compound, space group, method, result, observed
Ca5Ir9Sn2B2, P-6m2, r²SCAN, ρ_calc 11.75 g/cm^3; E_hull (compound itself excluded from the hull) 23 meV/atom; cohesive energy 5.80 eV/atom; Fermi-level density of states 0.56 per eV per atom, -
Br1 Ce1 O1, P6_3/mmc, r2SCAN+rVV10, ρ_calc 6.09 g/cm^3; E_hull (compound itself excluded from the hull) 151 meV/atom; cohesive energy 5.92 eV/atom, -
Ag1 Lu1 Sr1 Te3, Cmcm, PBEsol, ρ_calc 7.22 g/cm^3, -
Ag1 Lu1 Se2, P2_12_12_1, r2SCAN+rVV10, ρ_calc 7.80 g/cm^3; E_hull (compound itself excluded from the hull) 7 meV/atom; cohesive energy 4.64 eV/atom, "density = 7.64 g/cm³ (orthorhombic, AgErSe2 type, X-ray density)"
Ca1 Cr2 O5 Sr2, Immm, r²SCAN, ρ_calc 4.85 g/cm^3; cohesive energy 5.32 eV/atom, -
Ba2 Nb3 O10 Rb1, Cmcm, r²SCAN, ρ_calc 5.73 g/cm^3; E_hull (compound itself excluded from the hull) 30 meV/atom; cohesive energy 6.30 eV/atom, -
Ca2Rh6B3, P-6m2, r²SCAN, ρ_calc 8.01 g/cm^3; E_hull (compound itself excluded from the hull) 21 meV/atom; cohesive energy 5.64 eV/atom; Fermi-level density of states 0.32 per eV per atom, -
Cl2 O1 V1, C2/c, r2SCAN+U+rVV10, ρ_calc 3.07 g/cm^3; E_hull (compound itself excluded from the hull) -47 meV/atom, "Cl2 O1 V1 (Immm): density = 2.88 g/cm³ (293 K, pycnometry)"
Fe2 Mn1 Ni3 O8, Cm, r²SCAN, ρ_calc 5.53 g/cm^3; E_hull (compound itself excluded from the hull) 59 meV/atom; cohesive energy 5.05 eV/atom, -
C1 N1 Na1 S1, R3m, r²SCAN, ρ_calc 1.72 g/cm^3; E_hull (compound itself excluded from the hull) 113 meV/atom; cohesive energy 4.50 eV/atom, "C1 N1 Na1 S1 (rhombic, Pnma): density = 1.73 g/cm³ (293 K)"
G-phase Ti6Ni16Si7, -, r2SCAN+rVV10, ρ_calc 6.99 g/cm^3; E_hull (compound itself excluded from the hull) -72 meV/atom; cohesive energy 5.62 eV/atom; Fermi-level density of states 0.58 per eV per atom, -
KInSe2, I-42d, r2SCAN+rVV10, ρ_calc 4.10 g/cm^3; E_hull (compound itself excluded from the hull) 52 meV/atom; cohesive energy 3.30 eV/atom, -
F6 Mg1 Pb1, R-3, r²SCAN, ρ_calc 5.22 g/cm^3; E_hull (compound itself excluded from the hull) -34 meV/atom; cohesive energy 3.98 eV/atom, -
La1 Li1 Si1, I4_1md, r²SCAN, ρ_calc 4.12 g/cm^3; E_hull (compound itself excluded from the hull) 117 meV/atom; cohesive energy 3.89 eV/atom; Fermi-level density of states 0.06 per eV per atom, -
Be1 Ni1 Ti4, P4/mmm, r2SCAN+rVV10, ρ_calc 5.02 g/cm^3; E_hull (compound itself excluded from the hull) 26 meV/atom; cohesive energy 4.92 eV/atom; Fermi-level density of states 0.71 per eV per atom, -
LuY2Rh3Pb3, Amm2, r²SCAN, ρ_calc 11.01 g/cm^3; E_hull (compound itself excluded from the hull) 1 meV/atom; cohesive energy 4.88 eV/atom; Fermi-level density of states 0.59 per eV per atom, -